{"compound": "trigonal Hf2 P1 Ti2", "space_group": "P3̄m1, trigonal", "method": "MACE-MPA-0 (machine-learned potential)", "bulk modulus [GPa]": 118}
{"compound": "rhombohedral Cs2 K2 Sb2 Zn1", "space_group": "R3̄m, rhombohedral", "method": "SevenNet-0 (machine-learned potential)", "bulk modulus [GPa]": 7}